DFT results

At the LDA level, the polar Pca2₁ phase of HfO$_{2}$ with 3.12 cat.% Mg and compensating vacancies on 1.56% of O sites ((111) thin film under -1% epitaxial strain, equal biaxial, one Hf$_{31}$MgO$_{63}$ SQS supercell, single-domain, Cartesian 1 along the longest lattice vector of the polar cell, 3 along +P with fluorite as the zero of polarization) (remark: not checked against measurements) shows a C44 of 91 GPa, a C55 of 97 GPa and a C66 of 136 GPa.

According to r2SCAN ΔSCF on HSE06 geometries, a Hf atom (bonded to 6 O at 1.93 to 2.31 Å; 2.0 Å from the defect's centre; 1.4 Å into the orthorhombic Hf0.5Zr0.5O2 from the interface) at an O vacancy (charge 0; 1.8 Å into the orthorhombic Hf0.5Zr0.5O2 from the interface) in a stack of o-Hf$_{0.5}$Zr$_{0.5}$O$_{2}$(100) on a-SiO$_{2}$ (remark: atoms' shifts narrowly missed their lab check; one small model of the interface; the alloy is an ordered stand-in; the frozen core made Hf's shifts 21% too large in test molecules) has a core-level Hf 4f binding-energy shift (relative to the mean line inside the orthorhombic Hf0.5Zr0.5O2 without the defect) of -0.66 eV.

At the LAK + Landauer transport level, the Σ13 (31-40) twin boundary in WC-type WC (remark: the same calculation in r2SCAN missed its lab check on pure metals' clean boundaries) shows a resistance–area product (RA) of 25.4 fΩ m², a mean electron reflectivity of 83.7 % and a Landauer conductance per unit area of 0.03295 ×10¹⁵ S/m².

According to r2SCAN, a Zn atom (bonded to 4 O; 3.26 Å from the defect) at an O vacancy (charge 0; the missing O was bonded to 3 In and 1 Zn; nearest metals In at 1.7 Å, In at 2.1 Å, Zn at 2.3 Å, In at 2.4 Å and Zn at 3.3 Å) in a-In–Ga–Zn–O with cation ratio In:Ga:Zn = 4:1:1 (remark: such values missed their lab check; a learned potential made the glass; it may ionize in a larger cell; the sign means little, as η is near 1) has a zinc-67 quadrupolar coupling C_Q of -15.4 MHz and a η (EFG) of 0.95.